{"formula": "Bi2Te3-type diindium tritelluride", "sg": "#166", "xc": "r²SCAN+rVV10", "exfoliation energy [meV/Å²]": 21.4, "exfoliation energy without the dispersion term [meV/Å²]": 6.2}
{"formula": "2H-niobium diselenide", "xc": "r²SCAN+rVV10", "exfoliation energy [meV/Å²]": 22.6, "exfoliation energy without the dispersion term [meV/Å²]": 4.58}
{"formula": "1T'-tantalum ditelluride", "xc": "vdW-DF-cx", "exfoliation energy [meV/Å²]": 30.67}
{"formula": "1T-titanium ditelluride", "xc": "r²SCAN+D4", "exfoliation energy [meV/Å²]": 17.9}
{"formula": "FeKP", "sg": "#129", "xc": "r²SCAN+rVV10", "exfoliation energy [meV/Å²]": 21.3}
{"formula": "SnGeS₃", "sg": "#14", "xc": "r²SCAN+rVV10", "exfoliation energy [meV/Å²]": 19.5, "exfoliation energy without the dispersion term [meV/Å²]": 4.4}
{"formula": "SnMnI₄", "sg": "#12", "xc": "r²SCAN+U+rVV10", "exfoliation energy [meV/Å²]": 12.2}
{"formula": "GeNbTe₆", "sg": "#6", "xc": "r²SCAN+rVV10", "exfoliation energy [meV/Å²]": 31.7, "exfoliation energy without the dispersion term [meV/Å²]": 12.96}